compound & space group & method & remark & result \\
\hline
Te (10-10) with a monoclinic Ga$_{2}$O$_{3}$ (100) overlayer & - & r²SCAN+rVV10 & - & work of separation (WoS) 0.333 J m-2; d$_{min}$ (film–substrate) 3.13 Å; interface dipole -0.0714 eV \\
orthorhombic SrZrO$_{3}$ (010)/orthorhombic BaTiO$_{3}$ (100) stack & - & r²SCAN+rVV10 with HSE06 band edges & - & valence band offset ΔE$_{v}$ (positive if lower in BaTiO$_{3}$) -0.409 eV; conduction band offset ΔE$_{c}$ (positive if lower in BaTiO$_{3}$) 1.38 eV \\
trigonal TiNbNH & P3m1 & r²SCAN & - & work of adhesion W$_{ad}$ on Mg(0001) (r2SCAN) 3.17 J m-2 \\
NbSe$_{2}$ (0001) with a TiN (100) overlayer & - & r²SCAN+rVV10 & - & work of separation (WoS) 1.48 J m-2; d$_{min}$ (film–substrate) 2.68 Å; contact potential -2.93 eV \\
TiN (100)/cubic C (111) & - & r²SCAN+rVV10 with HSE06 band edges & this method failed a lab check: a barrier's change between two metals on one substrate & n-type Schottky barrier height 4.04 eV; p-type Schottky barrier height 1.27 eV \\
interface of In$_{0.25}$Ga$_{0.75}$As$_{0.25}$Sb$_{0.75}$ with AlSb, pseudomorphic on GaSb(001) & - & HSE06 + SOC & - & conduction band offset ΔE$_{c}$ (positive if lower in In$_{0.25}$Ga$_{0.75}$As$_{0.25}$Sb$_{0.75}$) 0.788 eV; valence band offset ΔE$_{v}$ (positive if lower in AlSb) 0.367 eV; theoretical energy gap of In$_{0.25}$Ga$_{0.75}$As$_{0.25}$Sb$_{0.75}$ 0.301 eV; theoretical energy gap of AlSb 1.46 eV \\
Bi$_{2}$TeO$_{6}$ (010) with a PrAlO$_{3}$ (01-12) overlayer & - & r²SCAN+rVV10 & - & d$_{min}$ (film–substrate) 2.12 Å \\
KMnF$_{3}$ (100) with a BaO (100) overlayer & - & r²SCAN+rVV10 & - & work of separation (WoS) 0.822 J m-2; d$_{min}$ (film–substrate) 2.03 Å; interface dipole -1.51 eV \\